Crystal; Space group; System; Method; Remark; Pressure coefficient of the (+2/+1) transition level relative to the valence band maximum [meV/GPa]; Pressure coefficient of the energy separation from the (+2/+1) level up to the CBM [meV/GPa]
α-quartz SiO2; P3221; S on O's site next to Zr on Si's site, in its lowest form at each charge; HSE06; "depends on the cell's size; not checked against measurements"; 69; 36